First-principles data

## La₂RhPt₃Sb₄ in P-4m2, tetragonal
r2SCAN meta-GGA results
CIELAB lightness L*: 76
a* (CIELAB colour): -3
CIE 1976 b* coordinate: 5
colour coordinate C* (CIELAB): 6

## CaEu₂I₆ in P-31m, trigonal
HSE06 hybrid DFT results
theoretical bandgap: 3.25 eV

## ordered AuAlSe₀.₅S₁.₅ in C2, monoclinic
r2SCAN meta-GGA results
splitting of the top two valence bands: 0.68 eV

## CoInSb in F-43m
r2SCAN meta-GGA results
CIELAB lightness L*: 79
a* (CIELAB colour): -5
CIE 1976 b* coordinate: 14
colour coordinate C* (CIELAB): 15

## FeCo7 in Pmmm
r2SCAN meta-GGA results
volume: 10.9 Å^3/atom

## HfPSe in P4/nmm, tetragonal
r2SCAN+rVV10 results
Bader partial charge averaged over Hf sites: 1.87 e
Bader partial charge averaged over P sites: -0.79 e
Bader partial charge averaged over Se sites: -1.08 e

## CuInSeS in Cc, monoclinic
r2SCAN meta-GGA results
splitting of the top two valence bands: 0.00 eV

## Ta₃V(PO₄)₆ in P1, triclinic
r2SCAN+U results
mean Ta Bader volume: 8.9 Å^3
mean V Bader volume: 7.8 Å^3
mean P Bader volume: 2.8 Å^3
mean O Bader volume: 16.3 Å^3

## Tl₂TeOF₄ in Cmcm, orthorhombic
r2SCAN meta-GGA results
band gap E_g neglecting spin-orbit coupling (r2SCAN): 3.99 eV

## gamma-potassium carbonate
r2SCAN meta-GGA results
splitting of the top two valence bands: 0.00 eV

## La3GdCu2O8 in P4mm
r2SCAN shifted to the HSE06 gap results
theoretical absorption edge offset above E_g: 0.86 eV
direct absorption edge (α = 10 μm⁻¹): 3.12 eV
absorption coefficient at 589 nm from direct transitions: 0.00 per μm
ideal solar cell efficiency for a 0.5 μm thick absorber with direct absorption only: 3.5 %

## Ba4CeV3O12 in Im-3m
r2SCAN+U shifted to the HSE06 gap results
static refractive index n(0): 2.46
electronic dielectric constant: 6.04
RI at 589 nm: 2.85
direct absorption edge (α = 1 μm⁻¹): 2.44 eV
theoretical absorption edge offset above E_g: 0.09 eV
direct absorption edge (α = 10 μm⁻¹): 2.45 eV

## YCuSn in Pnma, orthorhombic
r2SCAN meta-GGA results
density of states at the Fermi level: 0.30 per eV per atom

## MnPt5 in C2/m
r2SCAN meta-GGA results
volume: 15.1 Å^3/atom

## BaNiRu2O8 in C2/m
r2SCAN+U results
Bader partial charge averaged over Ba sites: 1.70 e
Bader partial charge averaged over Ni sites: 1.42 e
Bader partial charge averaged over Ru sites: 2.11 e
Bader partial charge averaged over O sites: -0.92 e

## C₁₈H₁₂ClN₂O₂Rh in P-1, triclinic
r2SCAN+rVV10 results
formation energy relative to the convex hull: 297 meV per atom
cohesion energy: 5.31 eV/atom
crystal density: 1.76 g/cm³